Simulation summary

a single Ti-for-Si substitution 0.6 Å under the mixed Co–Si termination of CoSi(100) was studied in rev-vdW-DF2 (remark: this method missed its lab check on pure metals), where its energy of the impurity at this site relative to the same kind of site 4.4 Å deep (negative means more stable here) equals -0.20 eV.

Within RPBE on r2SCAN geometries, Cu on Ru's site at the I2 stacking fault on (0001) in Ru (P63/mmc) (remark: not checked against measurements; the reference site may not be converged) is found to have a ΔE_seg (site adjacent to the fault plane, nearest position, negative = segregation favored) of -0.350 eV.

Within r2SCAN (VASP), He in an interstitial site at the intrinsic (111) stacking fault in silicon carbide (F-43m) (net charge 0 e) (remark: not checked against measurements) is found to have a defect–fault interaction energy at the energetically preferred fault site, negative if attractive of -0.577 eV.

B occupying an interstitial site at a (111) extrinsic fault in copper (Fm-3m) was studied in r2SCAN meta-GGA (remark: not checked against measurements), where its defect–fault interaction energy at the energetically preferred fault site, negative if attractive equals -0.086 eV.